Relaxed structures from a DFT study of Si in place of Al paired with C in place of N at the 180° domain wall on (11-20) in wurtzite AlN

They can include metastable forms and reference structures, such as a clean host or a free molecule. Learned potentials proposed many of the starting structures, and made any amorphous part.

The defect with the wall at one place (Al119CN119Si), relaxed in r2SCAN+rVV10:
240
Lattice="9.9454 0 0 0 10.7515 0 -0.0003 2.6871 23.3518" pbc="T T T"
N 2.794 2.963 0.816
Al 4.709 2.976 0.821
N 7.767 2.963 0.816
Al 9.682 2.976 0.822
N 0.308 4.74 0.816
Al 2.223 4.727 0.821
N 5.28 4.74 0.815
Al 7.195 4.726 0.821
N 2.794 8.339 0.816
N 7.767 8.339 0.815
Al 4.709 8.352 0.82
Al 9.682 8.352 0.821
N 0.308 10.116 0.817
Al 2.223 10.103 0.821
N 5.28 10.116 0.814
Al 7.196 10.102 0.819
N 2.803 0.271 2.349
Al 4.694 0.27 2.341
N 7.777 0.271 2.345
Al 9.667 0.27 2.346
N 0.317 2.056 2.35
Al 2.208 2.058 2.344
N 5.29 2.056 2.348
Al 7.181 2.057 2.343
N 2.803 5.647 2.349
Al 4.694 5.646 2.342
N 7.776 5.646 2.348
Al 9.667 5.646 2.344
N 0.317 7.432 2.349
Al 2.208 7.433 2.343
N 5.29 7.431 2.346
Al 7.181 7.432 2.34
N 2.798 2.955 3.898
Al 4.697 2.956 3.9
N 7.771 2.954 3.899
Al 9.668 2.956 3.901
N 0.312 4.749 3.9
Al 2.21 4.748 3.9
N 5.285 4.748 3.897
Al 7.183 4.745 3.899
N 2.798 8.331 3.898
Al 4.695 8.332 3.898
N 7.771 8.33 3.893
Al 9.668 8.332 3.901
N 0.312 10.124 3.904
Al 2.209 10.123 3.901
N 5.283 10.124 3.894
Al 7.182 10.122 3.894
Al 4.696 5.642 5.45
N 7.771 5.642 5.448
N 5.282 7.434 5.447
Al 7.18 7.433 5.444
Al 4.693 11.019 5.445
N 7.772 11.018 5.439
N 0.311 2.061 5.454
Al 2.21 2.063 5.451
N 5.284 2.059 5.451
Al 7.183 2.058 5.453
N 2.798 5.645 5.451
Al 9.668 5.645 5.452
N 0.311 7.438 5.454
Al 2.209 7.438 5.452
N 2.794 11.021 5.453
Al 9.668 11.019 5.458
N 2.8 2.958 7.002
Al 4.701 2.955 7.004
N 7.767 2.952 7.007
Al 9.662 2.961 7.001
N 5.284 4.747 7.001
Al 7.182 4.743 6.999
N 0.312 4.754 7.008
Al 2.21 4.75 7.002
N 2.795 8.334 7.005
Al 4.693 8.332 6.998
N 7.765 8.329 6.991
Al 9.661 8.335 7.002
N 0.309 10.126 7.026
Al 2.207 10.124 7.004
N 5.276 10.124 6.993
Al 7.175 10.122 6.985
N 0.316 2.057 8.549
N 7.776 5.648 8.543
N 5.28 7.426 8.546
Al 7.172 7.427 8.543
N 7.77 11.016 8.518
Al 2.204 2.064 8.551
N 5.289 2.058 8.561
Al 7.185 2.053 8.578
Al 4.694 5.641 8.558
N 2.802 5.652 8.554
Al 9.664 5.657 8.561
Al 2.205 7.438 8.56
N 0.315 7.454 8.564
N 2.787 11.029 8.558
Al 4.687 11.021 8.552
Al 9.644 11.038 8.564
N 2.774 2.967 10.083
Al 4.695 2.969 10.09
N 7.809 2.994 10.084
Al 9.7 2.981 10.068
N 0.313 4.747 10.088
Al 2.224 4.737 10.082
N 5.281 4.733 10.087
Al 7.202 4.738 10.079
N 2.773 8.344 10.096
Al 4.699 8.35 10.073
N 7.762 8.319 10.057
Al 9.66 8.362 10.091
Al 2.241 10.112 10.088
N 5.223 10.107 10.064
Al 7.174 10.095 10.061
N 0.296 10.17 10.169
N 4.755 2.046 11.725
Al 7.867 2.041 11.714
N 9.864 1.986 11.704
Al 2.867 2.059 11.729
Al 0.409 5.675 11.719
N 2.325 5.656 11.72
Al 5.386 5.666 11.721
N 7.299 5.665 11.713
Al 2.902 7.416 11.728
N 4.813 7.431 11.713
Al 7.852 7.436 11.719
N 9.778 7.441 11.716
Si 0.39 11.045 11.717
N 2.2 11.047 11.747
Al 5.433 11.045 11.718
C 7.352 11.018 11.687
Al 5.403 2.952 13.23
N 7.3 2.987 13.245
N 4.806 4.745 13.248
N 9.776 4.742 13.237
Al 2.917 4.752 13.247
Al 7.881 4.761 13.242
Al 0.436 8.333 13.232
N 2.315 8.336 13.25
Al 5.403 8.35 13.239
N 4.764 10.123 13.244
Al 7.88 10.13 13.233
N 9.843 10.168 13.179
Al 0.434 2.962 13.256
N 2.312 2.97 13.263
N 7.298 8.325 13.272
Al 2.896 10.123 13.261
Al 2.924 2.066 14.806
N 4.818 2.061 14.796
Al 7.874 2.057 14.787
N 9.777 2.065 14.793
Al 0.424 5.65 14.795
N 2.321 5.649 14.799
Al 5.401 5.647 14.798
N 7.298 5.646 14.805
Al 2.916 7.438 14.802
N 4.811 7.439 14.796
Al 7.882 7.436 14.809
N 9.784 7.452 14.789
Al 0.436 11.04 14.804
N 2.322 11.03 14.808
Al 5.404 11.016 14.787
N 7.306 11.011 14.82
Al 0.423 2.96 16.349
Al 5.402 2.956 16.347
N 7.298 2.955 16.349
N 4.809 4.749 16.349
Al 7.883 4.746 16.35
N 9.782 4.753 16.345
Al 0.429 8.333 16.349
Al 5.399 8.332 16.349
N 4.812 10.125 16.348
N 9.784 10.124 16.335
N 2.322 2.959 16.352
Al 2.911 4.751 16.35
N 2.325 8.335 16.351
N 7.297 8.33 16.361
Al 2.917 10.126 16.353
Al 7.882 10.122 16.358
Al 2.911 2.061 17.903
N 4.809 2.06 17.9
Al 7.883 2.059 17.901
N 9.782 2.06 17.898
Al 0.424 5.645 17.902
N 2.322 5.645 17.902
Al 5.397 5.643 17.902
N 7.295 5.642 17.904
Al 2.912 7.437 17.903
N 4.809 7.435 17.902
Al 7.883 7.434 17.907
N 9.782 7.437 17.9
Al 0.424 11.02 17.898
N 2.322 11.021 17.903
Al 5.399 11.019 17.901
N 7.297 11.019 17.91
Al 0.423 2.956 19.451
N 2.321 2.955 19.455
Al 5.397 2.956 19.451
N 7.295 2.954 19.454
Al 2.91 4.747 19.453
N 4.808 4.748 19.454
Al 7.882 4.746 19.453
N 9.781 4.748 19.453
Al 0.424 8.332 19.452
N 2.322 8.331 19.455
Al 5.397 8.332 19.453
N 7.295 8.33 19.458
Al 2.91 10.123 19.453
N 4.808 10.124 19.453
Al 7.883 10.122 19.456
N 9.781 10.124 19.451
Al 0.425 5.645 21.009
N 2.316 5.647 21.004
Al 5.398 5.645 21.009
N 7.289 5.646 21.005
Al 2.912 7.433 21.01
N 4.803 7.431 21.004
Al 7.884 7.432 21.011
N 9.776 7.431 21.004
Al 0.426 11.021 21.008
N 2.316 11.023 21.004
Al 5.398 11.021 21.009
N 7.289 11.022 21.006
Al 2.912 12.809 21.009
N 4.802 12.807 21.003
Al 7.884 12.808 21.009
N 9.775 12.807 21.003
Al 0.41 2.975 22.532
N 2.325 2.962 22.537
Al 5.383 2.975 22.53
N 7.299 2.962 22.535
Al 2.896 4.726 22.531
N 4.812 4.739 22.536
Al 7.87 4.726 22.532
N 9.785 4.739 22.537
N 2.326 8.338 22.537
N 7.299 8.338 22.538
Al 0.411 8.351 22.531
Al 5.383 8.351 22.531
Al 2.896 10.102 22.531
N 4.812 10.115 22.536
Al 7.87 10.102 22.532
N 9.785 10.115 22.536

The defect with the wall at one place (Al119CN119Si), relaxed in r2SCAN+rVV10:
240
Lattice="9.9454 0 0 0 10.7515 0 -0.0003 2.6871 23.3518" pbc="T T T"
N 2.801 2.963 0.818
Al 4.716 2.976 0.823
N 7.774 2.963 0.818
Al 9.689 2.976 0.824
N 0.315 4.74 0.818
Al 2.23 4.727 0.824
N 5.287 4.74 0.818
Al 7.203 4.727 0.823
N 2.8 8.339 0.818
N 7.775 8.339 0.817
Al 4.716 8.352 0.823
Al 9.69 8.352 0.823
N 0.315 10.116 0.819
Al 2.23 10.103 0.823
N 5.287 10.116 0.817
Al 7.203 10.103 0.821
Al 4.701 0.27 2.344
N 7.784 0.271 2.347
Al 9.675 0.27 2.348
Al 2.215 2.057 2.346
Al 7.188 2.057 2.345
Al 4.702 5.646 2.345
N 7.784 5.647 2.35
Al 9.674 5.646 2.346
Al 2.215 7.433 2.345
N 5.297 7.432 2.349
Al 7.188 7.432 2.343
N 2.81 0.271 2.351
N 0.324 2.056 2.353
N 5.297 2.056 2.35
N 2.811 5.647 2.351
N 0.325 7.432 2.352
N 2.805 2.955 3.901
Al 4.704 2.956 3.902
N 7.778 2.955 3.899
Al 9.676 2.955 3.905
N 0.319 4.748 3.903
Al 2.217 4.747 3.903
N 5.292 4.748 3.899
Al 7.19 4.746 3.901
N 2.805 8.331 3.9
Al 4.703 8.332 3.9
N 7.778 8.33 3.896
Al 9.676 8.332 3.904
N 0.319 10.124 3.907
Al 2.217 10.123 3.904
N 5.291 10.124 3.897
Al 7.19 10.123 3.897
N 5.291 7.435 5.45
Al 7.189 7.434 5.447
Al 4.701 11.02 5.449
N 7.779 11.02 5.442
N 0.318 2.06 5.458
Al 2.216 2.061 5.454
N 5.291 2.06 5.452
Al 7.19 2.059 5.452
N 2.805 5.644 5.453
Al 4.703 5.643 5.451
N 7.778 5.643 5.45
Al 9.675 5.644 5.455
N 0.319 7.437 5.457
Al 2.217 7.436 5.453
N 2.802 11.02 5.455
Al 9.676 11.019 5.461
N 2.804 2.956 7.007
Al 4.704 2.956 7.006
N 7.776 2.956 7.003
Al 9.672 2.958 7.008
Al 2.216 4.749 7.006
N 5.29 4.748 7.004
Al 7.19 4.747 7.004
N 0.318 4.751 7.011
N 2.804 8.332 7.004
Al 4.702 8.332 7.002
N 7.776 8.332 6.994
Al 9.672 8.332 7.01
N 0.319 10.123 7.027
Al 2.216 10.123 7.01
N 5.286 10.125 6.998
Al 7.186 10.124 6.989
N 7.781 5.648 8.548
Al 7.187 7.433 8.543
N 7.779 11.018 8.522
N 0.316 2.061 8.562
Al 2.213 2.061 8.556
N 5.289 2.062 8.56
Al 7.19 2.059 8.561
N 2.8 5.645 8.559
Al 4.699 5.647 8.552
Al 9.677 5.647 8.564
Al 2.217 7.439 8.557
N 5.288 7.436 8.552
N 0.319 7.451 8.572
N 2.794 11.02 8.563
Al 4.697 11.021 8.551
Al 9.664 11.03 8.569
Al 9.666 2.944 10.115
N 2.801 2.959 10.108
Al 4.696 2.967 10.111
N 7.785 2.993 10.097
N 0.325 4.73 10.119
Al 2.215 4.745 10.114
N 5.294 4.754 10.105
Al 7.186 4.765 10.106
N 2.804 8.339 10.107
Al 4.7 8.335 10.107
N 7.783 8.322 10.083
Al 9.663 8.343 10.129
Al 2.241 10.133 10.138
N 5.282 10.113 10.085
Al 7.177 10.118 10.081
N 0.322 10.172 10.204
N 0.329 1.945 11.639
Al 2.271 2.016 11.638
N 5.262 2.083 11.646
Al 7.185 2.077 11.629
N 2.802 5.654 11.637
Al 4.719 5.672 11.636
N 7.774 5.665 11.639
Al 9.686 5.667 11.634
N 0.318 7.43 11.639
Al 2.236 7.416 11.632
N 5.29 7.438 11.64
Al 7.208 7.432 11.63
N 2.853 11.023 11.645
Al 4.776 11.04 11.638
C 7.807 11.046 11.618
Si 9.604 11.046 11.635
N 9.848 10.162 13.193
Al 0.417 2.96 13.271
N 2.325 2.963 13.261
Al 5.387 2.992 13.281
N 7.292 2.995 13.281
Al 2.902 4.731 13.272
Al 7.873 4.742 13.277
N 9.794 4.728 13.26
N 4.813 4.753 13.276
N 2.343 8.342 13.267
N 7.32 8.327 13.284
Al 0.433 8.363 13.261
Al 5.405 8.351 13.282
Al 2.931 10.104 13.273
N 4.841 10.114 13.281
Al 7.854 10.107 13.277
Al 2.924 2.06 14.794
N 4.812 2.06 14.804
Al 7.886 2.059 14.787
N 9.781 2.056 14.796
Al 0.433 5.648 14.788
N 2.321 5.649 14.8
Al 5.408 5.651 14.802
N 7.301 5.654 14.81
Al 2.924 7.434 14.796
N 4.813 7.435 14.808
Al 7.897 7.434 14.806
N 9.791 7.447 14.79
Al 0.448 11.034 14.784
N 2.334 11.025 14.799
Al 5.416 11.025 14.805
N 7.307 11.021 14.826
Al 0.429 2.959 16.349
N 2.327 2.957 16.347
N 9.788 4.753 16.346
N 9.795 10.125 16.331
Al 5.406 2.958 16.355
N 7.303 2.955 16.352
Al 2.917 4.749 16.352
Al 7.89 4.747 16.355
N 4.815 4.75 16.353
Al 0.438 8.333 16.35
N 2.333 8.332 16.351
Al 5.407 8.334 16.358
N 7.306 8.332 16.359
Al 2.922 10.124 16.353
N 4.818 10.126 16.357
Al 7.894 10.123 16.362
Al 2.917 2.061 17.901
N 4.815 2.06 17.904
Al 7.889 2.06 17.903
N 9.788 2.06 17.899
Al 0.431 5.644 17.902
N 2.329 5.644 17.903
Al 5.403 5.644 17.906
N 7.302 5.644 17.906
Al 2.918 7.436 17.904
N 4.816 7.436 17.906
Al 7.89 7.435 17.908
N 9.789 7.437 17.9
Al 0.432 11.019 17.896
N 2.329 11.02 17.902
Al 5.406 11.02 17.907
N 7.305 11.02 17.911
Al 0.43 2.956 19.452
N 2.328 2.955 19.455
Al 5.403 2.956 19.455
N 7.301 2.955 19.457
Al 2.917 4.747 19.454
N 4.814 4.748 19.457
Al 7.89 4.747 19.456
N 9.788 4.748 19.454
Al 0.432 8.332 19.453
N 2.329 8.331 19.456
Al 5.404 8.332 19.457
N 7.302 8.331 19.46
Al 2.917 10.123 19.454
N 4.815 10.124 19.458
Al 7.891 10.122 19.458
N 9.789 10.124 19.451
Al 0.432 5.645 21.011
N 2.323 5.647 21.006
Al 5.405 5.646 21.012
N 7.296 5.646 21.007
Al 2.919 7.433 21.011
N 4.809 7.432 21.007
Al 7.892 7.432 21.013
N 9.783 7.432 21.005
Al 0.433 11.021 21.009
N 2.323 11.023 21.005
Al 5.405 11.022 21.012
N 7.296 11.022 21.008
Al 2.918 12.809 21.01
N 4.809 12.807 21.006
Al 7.891 12.808 21.011
N 9.783 12.807 21.005
Al 0.417 2.975 22.533
N 2.333 2.962 22.538
Al 5.39 2.976 22.533
N 7.306 2.963 22.538
Al 2.903 4.727 22.533
N 4.819 4.74 22.539
Al 7.877 4.726 22.534
N 9.792 4.739 22.538
N 2.333 8.338 22.539
N 7.306 8.338 22.54
Al 0.418 8.351 22.533
Al 5.39 8.351 22.534
Al 2.903 10.102 22.533
N 4.819 10.115 22.539
Al 7.877 10.102 22.534
N 9.793 10.116 22.537

The defect with the wall at one place (Al119CN119Si), relaxed in r2SCAN+rVV10:
240
Lattice="9.9454 0 0 0 10.7515 0 -0.0003 2.6871 23.3518" pbc="T T T"
N 2.8 2.964 0.818
Al 4.716 2.976 0.823
N 7.774 2.963 0.818
Al 9.689 2.976 0.824
N 0.315 4.74 0.818
Al 2.23 4.728 0.823
N 5.287 4.74 0.818
Al 7.203 4.727 0.823
N 2.8 8.339 0.818
N 7.774 8.339 0.817
Al 4.716 8.352 0.823
Al 9.689 8.352 0.823
N 0.315 10.116 0.819
Al 2.23 10.104 0.823
N 5.287 10.116 0.817
Al 7.203 10.103 0.822
Al 4.702 0.271 2.344
N 7.785 0.272 2.348
Al 9.676 0.27 2.348
Al 2.216 2.058 2.346
N 5.298 2.056 2.35
Al 7.189 2.057 2.345
Al 4.703 5.646 2.345
N 7.785 5.647 2.35
Al 9.675 5.646 2.346
Al 2.216 7.434 2.345
N 5.298 7.432 2.349
Al 7.189 7.433 2.344
N 2.811 0.272 2.35
N 0.325 2.056 2.352
N 2.812 5.648 2.35
N 0.326 7.432 2.351
N 2.808 2.956 3.9
Al 4.706 2.957 3.902
N 7.781 2.955 3.899
Al 9.678 2.956 3.904
N 0.322 4.749 3.902
Al 2.219 4.748 3.903
N 5.294 4.749 3.899
Al 7.192 4.747 3.901
N 2.808 8.332 3.9
Al 4.706 8.333 3.901
N 7.781 8.331 3.897
Al 9.678 8.333 3.904
N 0.322 10.125 3.906
Al 2.219 10.124 3.903
N 5.294 10.125 3.898
Al 7.192 10.123 3.898
N 5.294 7.436 5.45
Al 7.192 7.435 5.448
Al 4.705 11.021 5.449
N 7.783 11.02 5.444
N 0.322 2.061 5.457
Al 2.22 2.062 5.453
N 5.295 2.061 5.452
Al 7.194 2.06 5.452
N 2.808 5.645 5.453
Al 4.707 5.644 5.451
N 7.781 5.644 5.45
Al 9.679 5.645 5.454
N 0.322 7.438 5.456
Al 2.22 7.437 5.453
N 2.806 11.021 5.454
Al 9.68 11.02 5.461
N 2.809 2.958 7.005
Al 4.709 2.957 7.005
N 7.781 2.957 7.004
Al 9.676 2.96 7.007
N 5.294 4.75 7.004
Al 7.193 4.748 7.003
N 0.322 4.753 7.01
Al 2.22 4.75 7.005
N 2.808 8.334 7.004
Al 4.707 8.334 7.002
N 7.781 8.332 6.996
Al 9.676 8.333 7.008
N 0.324 10.125 7.026
Al 2.222 10.125 7.007
N 5.293 10.125 6.999
Al 7.192 10.124 6.994
N 7.784 5.649 8.548
Al 7.192 7.436 8.547
N 7.784 11.018 8.53
N 0.324 2.062 8.56
Al 2.222 2.064 8.556
N 5.295 2.063 8.557
Al 7.196 2.061 8.563
N 2.805 5.647 8.557
Al 4.705 5.647 8.554
Al 9.68 5.648 8.564
Al 2.223 7.441 8.558
N 5.292 7.437 8.552
N 0.325 7.451 8.569
N 2.807 11.023 8.557
Al 4.71 11.021 8.553
Al 9.671 11.031 8.569
Al 9.67 2.947 10.105
N 2.806 2.958 10.109
Al 4.71 2.964 10.107
N 7.784 2.987 10.1
N 0.324 4.738 10.119
Al 2.222 4.75 10.109
N 5.293 4.758 10.107
Al 7.192 4.765 10.103
N 2.806 8.336 10.111
Al 4.709 8.335 10.104
N 7.784 8.318 10.089
Al 9.67 8.341 10.12
Al 2.255 10.135 10.12
N 5.29 10.12 10.095
Al 7.198 10.124 10.098
N 0.335 10.176 10.19
N 0.339 1.964 11.659
Al 2.252 2.045 11.662
N 5.294 2.079 11.66
Al 7.195 2.078 11.665
Al 9.671 5.648 11.664
N 2.814 5.652 11.658
Al 4.706 5.654 11.664
N 7.783 5.662 11.658
N 0.326 7.436 11.659
Al 2.217 7.435 11.664
N 5.299 7.44 11.659
Al 7.192 7.452 11.662
N 2.858 11.028 11.656
Al 4.752 11.028 11.662
C 7.865 11.031 11.661
Si 9.649 11.024 11.663
N 0.343 10.162 13.098
N 2.798 2.962 13.19
Al 4.72 2.983 13.188
N 7.778 2.998 13.199
Al 9.681 2.965 13.184
N 0.322 4.726 13.178
Al 2.236 4.727 13.182
Al 7.202 4.748 13.188
N 5.284 4.75 13.195
N 2.797 8.34 13.193
N 7.775 8.331 13.209
Al 4.718 8.352 13.19
Al 9.681 8.365 13.171
Al 2.278 10.115 13.172
N 5.273 10.115 13.209
Al 7.201 10.106 13.198
Al 2.903 2.039 14.826
Al 7.865 2.039 14.818
N 9.788 2.048 14.815
N 4.814 2.054 14.824
Al 0.417 5.664 14.817
N 2.331 5.65 14.818
Al 5.389 5.669 14.832
N 7.304 5.66 14.83
Al 2.901 7.415 14.828
N 4.814 7.43 14.826
Al 7.882 7.418 14.834
N 9.805 7.44 14.809
Al 0.419 11.047 14.806
N 2.326 11.022 14.815
Al 5.389 11.04 14.837
N 7.293 11.028 14.85
Al 0.426 2.958 16.343
Al 2.915 4.744 16.347
Al 7.888 4.745 16.348
N 9.78 4.747 16.346
Al 0.433 8.333 16.348
Al 2.914 10.119 16.349
N 9.783 10.12 16.332
N 2.317 2.958 16.351
Al 5.403 2.959 16.35
N 7.293 2.96 16.353
N 4.806 4.744 16.356
N 2.321 8.334 16.356
Al 5.403 8.335 16.351
N 7.295 8.335 16.36
N 4.802 10.119 16.361
Al 7.888 10.122 16.355
N 4.81 2.06 17.904
N 9.783 2.06 17.899
Al 0.426 5.643 17.903
N 2.324 5.642 17.902
Al 5.4 5.643 17.907
N 7.298 5.642 17.905
Al 2.915 7.434 17.907
N 4.812 7.435 17.906
Al 7.885 7.434 17.909
N 9.784 7.436 17.9
Al 0.425 11.019 17.897
N 2.322 11.018 17.901
Al 5.4 11.019 17.909
N 7.299 11.018 17.911
Al 2.912 12.811 17.905
Al 7.884 12.811 17.904
Al 0.426 2.954 19.451
N 2.324 2.954 19.456
Al 5.399 2.955 19.454
N 7.297 2.954 19.457
Al 2.913 4.746 19.453
N 4.811 4.747 19.458
Al 7.886 4.746 19.455
N 9.784 4.747 19.454
Al 0.427 8.331 19.453
N 2.325 8.33 19.457
Al 5.399 8.331 19.456
N 7.298 8.33 19.46
Al 2.912 10.123 19.453
N 4.81 10.123 19.459
Al 7.886 10.122 19.457
N 9.784 10.123 19.451
Al 0.43 5.645 21.01
N 2.32 5.646 21.006
Al 5.402 5.645 21.012
N 7.293 5.646 21.007
Al 2.916 7.432 21.012
N 4.807 7.431 21.007
Al 7.889 7.432 21.013
N 9.78 7.431 21.005
Al 0.43 11.021 21.008
N 2.32 11.022 21.005
Al 5.402 11.021 21.012
N 7.293 11.022 21.008
Al 2.916 12.808 21.011
N 4.807 12.807 21.006
Al 7.889 12.808 21.011
N 9.78 12.807 21.005
Al 0.416 2.975 22.533
N 2.331 2.962 22.538
Al 5.389 2.975 22.533
N 7.304 2.963 22.538
Al 2.902 4.727 22.533
N 4.817 4.739 22.539
Al 7.876 4.726 22.534
N 9.791 4.739 22.538
N 2.331 8.338 22.539
N 7.304 8.338 22.539
Al 0.416 8.351 22.533
Al 5.389 8.351 22.534
Al 2.902 10.102 22.533
N 4.817 10.115 22.539
Al 7.876 10.102 22.534
N 9.791 10.115 22.537

The defect with the wall at one place (Al119CN119Si), relaxed in r2SCAN+rVV10:
240
Lattice="9.9454 0 0 0 10.7515 0 -0.0003 2.6871 23.3518" pbc="T T T"
N 2.801 2.963 0.818
Al 4.717 2.976 0.823
N 7.774 2.963 0.818
Al 9.69 2.976 0.824
N 0.315 4.74 0.818
Al 2.23 4.728 0.823
N 5.288 4.74 0.818
Al 7.203 4.727 0.823
N 2.801 8.339 0.818
N 7.775 8.339 0.817
Al 4.716 8.352 0.823
Al 9.69 8.352 0.823
N 0.315 10.116 0.819
Al 2.23 10.103 0.823
N 5.288 10.116 0.817
Al 7.204 10.103 0.822
Al 4.703 0.271 2.344
N 7.785 0.272 2.347
Al 9.676 0.27 2.348
Al 2.216 2.058 2.346
N 5.298 2.056 2.35
Al 7.19 2.057 2.345
Al 4.703 5.646 2.345
N 7.785 5.647 2.349
Al 9.676 5.646 2.346
Al 2.216 7.434 2.345
N 5.298 7.432 2.349
Al 7.189 7.433 2.343
N 2.811 0.272 2.351
N 0.326 2.056 2.352
N 2.812 5.647 2.35
N 0.326 7.432 2.351
N 2.808 2.956 3.901
Al 4.706 2.957 3.901
N 7.781 2.955 3.899
Al 9.678 2.956 3.904
N 0.321 4.749 3.902
Al 2.219 4.748 3.902
N 5.294 4.748 3.899
Al 7.192 4.747 3.901
N 2.807 8.332 3.9
Al 4.705 8.332 3.9
N 7.781 8.331 3.897
Al 9.678 8.332 3.904
N 0.322 10.125 3.906
Al 2.219 10.123 3.903
N 5.294 10.124 3.897
Al 7.192 10.123 3.898
N 5.294 7.436 5.45
Al 7.192 7.435 5.447
Al 4.705 11.02 5.449
N 7.783 11.02 5.444
N 0.322 2.061 5.457
Al 2.22 2.062 5.453
N 5.294 2.06 5.452
Al 7.193 2.06 5.452
N 2.808 5.645 5.453
Al 4.706 5.644 5.451
N 7.781 5.643 5.45
Al 9.678 5.645 5.454
N 0.322 7.438 5.456
Al 2.22 7.437 5.452
N 2.806 11.021 5.454
Al 9.679 11.019 5.46
N 2.808 2.958 7.005
Al 4.708 2.957 7.004
N 7.78 2.956 7.003
Al 9.676 2.96 7.007
N 5.294 4.749 7.003
Al 7.193 4.747 7.003
N 0.322 4.753 7.01
Al 2.219 4.75 7.005
N 2.808 8.333 7.004
Al 4.706 8.333 7.001
N 7.78 8.332 6.995
Al 9.676 8.333 7.008
N 0.323 10.125 7.026
Al 2.221 10.125 7.008
N 5.292 10.125 6.998
Al 7.191 10.124 6.992
N 7.784 5.648 8.548
Al 7.191 7.434 8.546
N 7.783 11.018 8.528
N 0.322 2.062 8.56
Al 2.22 2.063 8.556
N 5.294 2.062 8.557
Al 7.195 2.06 8.562
N 2.804 5.647 8.558
Al 4.703 5.647 8.553
Al 9.679 5.648 8.564
Al 2.221 7.441 8.557
N 5.291 7.436 8.551
N 0.323 7.451 8.569
N 2.805 11.023 8.558
Al 4.708 11.021 8.552
Al 9.669 11.032 8.568
Al 9.669 2.946 10.107
N 2.805 2.958 10.109
Al 4.709 2.963 10.108
N 7.783 2.987 10.099
N 0.323 4.737 10.119
Al 2.221 4.75 10.111
N 5.292 4.757 10.106
Al 7.191 4.765 10.104
N 2.805 8.336 10.109
Al 4.708 8.334 10.105
N 7.783 8.318 10.088
Al 9.669 8.34 10.122
Al 2.255 10.135 10.123
N 5.288 10.119 10.093
Al 7.196 10.123 10.096
N 0.334 10.175 10.191
N 0.333 1.968 11.66
Al 2.255 2.046 11.658
N 5.287 2.082 11.66
Al 7.195 2.078 11.658
N 2.809 5.647 11.661
Al 9.672 5.647 11.658
Al 4.708 5.651 11.658
N 7.778 5.656 11.66
N 0.322 7.44 11.66
Al 2.22 7.437 11.658
N 5.294 7.444 11.661
Al 7.194 7.452 11.658
N 2.851 11.022 11.661
Al 4.754 11.024 11.658
C 7.857 11.024 11.66
Si 9.646 11.025 11.657
N 0.334 10.171 13.125
Al 9.666 2.949 13.217
N 2.809 2.961 13.209
Al 4.704 2.966 13.215
N 7.786 2.99 13.219
N 0.327 4.733 13.2
Al 2.218 4.746 13.213
N 5.296 4.753 13.213
Al 7.188 4.762 13.218
N 2.809 8.339 13.208
Al 4.705 8.337 13.218
N 7.786 8.322 13.229
Al 9.666 8.343 13.2
Al 2.249 10.132 13.2
N 5.291 10.116 13.225
Al 7.191 10.121 13.226
Al 2.231 2.04 14.737
Al 7.202 2.041 14.73
N 0.316 2.052 14.738
N 5.284 2.055 14.742
N 2.796 5.652 14.742
Al 4.713 5.667 14.74
N 7.778 5.657 14.749
Al 9.691 5.669 14.729
N 0.32 7.443 14.727
Al 2.235 7.419 14.735
N 5.283 7.429 14.748
Al 7.201 7.415 14.747
N 2.794 11.026 14.743
Al 4.717 11.041 14.741
Al 9.676 11.05 14.724
N 7.771 11.028 14.77
Al 0.416 2.978 16.376
N 2.331 2.963 16.372
Al 5.392 2.978 16.378
N 7.305 2.965 16.372
Al 2.901 4.727 16.379
N 4.816 4.741 16.374
Al 7.879 4.728 16.377
N 9.796 4.744 16.367
Al 0.42 8.35 16.375
N 2.334 8.336 16.374
N 7.303 8.341 16.382
Al 5.388 8.355 16.383
Al 2.901 10.102 16.38
N 4.814 10.118 16.378
Al 7.881 10.102 16.387
N 9.803 10.115 16.356
Al 0.431 5.646 17.9
N 2.321 5.647 17.907
Al 5.404 5.645 17.901
N 7.295 5.646 17.906
Al 2.918 7.432 17.902
N 4.808 7.432 17.908
Al 7.889 7.432 17.904
N 9.781 7.432 17.903
Al 0.432 11.021 17.895
N 2.322 11.023 17.906
Al 5.404 11.022 17.903
N 7.296 11.022 17.912
Al 2.918 12.809 17.9
N 4.809 12.808 17.905
Al 7.889 12.809 17.899
N 9.78 12.807 17.902
Al 0.428 2.955 19.454
N 2.326 2.954 19.455
Al 5.402 2.957 19.456
N 7.299 2.954 19.456
Al 2.915 4.746 19.456
N 4.813 4.749 19.456
Al 7.887 4.746 19.456
N 9.785 4.748 19.454
Al 0.429 8.332 19.455
N 2.326 8.33 19.456
Al 5.401 8.332 19.458
N 7.299 8.329 19.459
Al 2.915 10.122 19.456
N 4.813 10.124 19.457
Al 7.888 10.122 19.459
N 9.786 10.124 19.451
Al 0.431 5.645 21.01
N 2.321 5.646 21.006
Al 5.403 5.645 21.011
N 7.294 5.646 21.007
Al 2.917 7.433 21.011
N 4.808 7.431 21.007
Al 7.89 7.432 21.012
N 9.781 7.431 21.006
Al 0.431 11.021 21.009
N 2.321 11.022 21.006
Al 5.403 11.021 21.012
N 7.295 11.022 21.008
Al 2.917 12.809 21.011
N 4.808 12.807 21.006
Al 7.89 12.808 21.01
N 9.781 12.807 21.005
Al 0.417 2.975 22.534
N 2.332 2.962 22.538
Al 5.39 2.976 22.533
N 7.305 2.963 22.538
Al 2.903 4.727 22.534
N 4.818 4.739 22.539
Al 7.876 4.726 22.534
N 9.792 4.739 22.539
N 2.332 8.338 22.539
N 7.305 8.338 22.539
Al 0.417 8.351 22.533
Al 5.39 8.351 22.534
Al 2.903 10.102 22.533
N 4.818 10.115 22.539
Al 7.877 10.102 22.534
N 9.792 10.115 22.537
